We ran a mean-field microkinetic model on rev-vdW-DF2 (worse than guessing on published processes) on Ni2Si growth by thermal ALD from successive pulses of Ni(PF3)4, Si2Cl6 and H2 on a δ-Ni2Si(100) substrate with Ni termination (cell axes b < a < c) (doses: 10 Pa for 2 s then 100 Pa for 10 s then 100 Pa for 10 s, with 5 s purges) (remark: this model missed its lab check; growth from the precursor alone may be false; unlimited, CVD-like growth from an endless supply of gas; not yet steady) and found that its net Ni growth per cycle (100 °C) is 0.67 atoms/nm², its net Si growth per cycle (100 °C) is 0.34 atoms/nm², its net Ni growth per cycle (400 °C) is 0.50 atoms/nm² and its net Si growth per cycle (400 °C) is 0.25 atoms/nm².
When thermal ALD of Ni on Ni(111) from NiCp2, then O2, then H2 (doses: 10 Pa for 2 s then 100 Pa for 10 s then 100 Pa for 10 s, with 5 s purges) is calculated with a mean-field microkinetic model on optB88-vdW//rev-vdW-DF2 (worse than guessing on published processes) (remark: this model missed its lab check; the model has no sink for the precursor's carbon, so any that stays limits growth; self-limited growth), the net Ni growth per cycle (300 °C) is 1.6 atoms/nm² and the net Ni growth per cycle (400 °C) is 1.7 atoms/nm².